stillwellite-type BaBAsO5, neutral native boron interstitial (B_i), 24 atoms/cell by WC -> net spin magnetisation per cell 1 Bohr magnetons, largest atomic spin magnetic moment 0.343 Bohr magnetons
NiSe2, Br substituting for Se in a sheet, 5.56% Br by DFT-r2SCAN -> net spin magnetisation per cell 1 Bohr magnetons, largest atomic spin magnetic moment 0.403 Bohr magnetons
Hf3GeO8 in I-42m, scandium replacing hafnium (ScHf) (8-fold site), site fraction 1/12 by DFT-HSE06 (remark: doubtful) -> net spin magnetisation per cell 0.500 Bohr magnetons, largest atomic spin magnetic moment 0.062 Bohr magnetons
SrIn2N2 in P63/mmc, neutral strontium monovacancy (VSr), 40 atoms/cell by DFT-PBEsol (remark: doubtful: the moment doesn't fit the electron count, so bands are partly filled on this k-mesh) -> net spin magnetisation per cell 1.123 Bohr magnetons, largest atomic spin magnetic moment 0.077 Bohr magnetons